Calculated properties

When individual Ag atom on a free-standing 1H-MoS2 membrane with a single-atom Mo vacancy (where it lands, in a periodic sheet of 80 atoms) is calculated with r²SCAN+rVV10, the highest occupied molecular orbital (HOMO) energy with respect to the vacuum on the atom's side of the sheet is -5.63 eV and the lowest unoccupied eigenvalue aligned to the electrostatic vacuum potential on the atom's side is -5.21 eV.

We ran DD-r²SCAN on the Ge–H complex (Ge_Ga–H_i) in GaN (net spin 0 μB at charge +2 and 1 μB at charge +1, in a metastable form at charge +2) (remark: one charge is never the lowest (negative U); the pair isn't bound at some charges; from an extrapolated curve; such values missed their lab check) and found that its relaxation energy in charge state +1, from the equilibrium geometry of charge state +2 is 1.91 eV and its dimensionless Huang–Rhys coupling constant S for the defect relaxing in charge state +1 from its charge +2 geometry is 61.